First-principles data

| Crystal | Space group | System | Functional | Result |
|---|---|---|---|---|
| VRhCoZn | I-4m2 | at a pressure of 20 GPa | DFT-PBEsol | lowest zone-center optical phonon frequency (negative if imaginary) 187.9 cm-1 |
| Ba2Bi2O5 | Ima2 | - | MACE-MPA-0 (machine-learned potential) | lowest zone-center optical phonon frequency (negative if imaginary) -62.68 cm-1 |
| alpha-AuTi$_{3}$ | Pm-3m | - | DFT-r2SCAN | lowest zone-center optical phonon frequency (negative if imaginary) 145.3 cm-1 |
| Y$_{2}$Pt$_{2}$Sn | Immm | - | DFT-r2SCAN | lowest zone-center optical phonon frequency (negative if imaginary) 73.29 cm-1; e-ph coupling constant 0.432; electronic MFP λ$_{e}$ (T = 300 K) 5.362 nm |